Task: estimate the r2SCAN meta-GGA result for SrCa3Au6Ag2 (F222) (remark: doubtful: the cell and its end members may not have kept one structure).
Answer: energy of mixing ΔE_mix (reference states: Sr₂Au₃Ag and Ca₂Au₃Ag, both in space group Fmmm) 6.164 meV per atom

Q: What does PET-OMat-S (machine-learned potential) give for SrCaAu₃Ag (#5) (remark: doubtful: the cell and its end members may not have kept one structure)?
A: The energy of mixing ΔE_mix (reference states: Sr₂Au₃Ag and Ca₂Au₃Ag, both in space group Fmmm) is 4.592 meV per atom.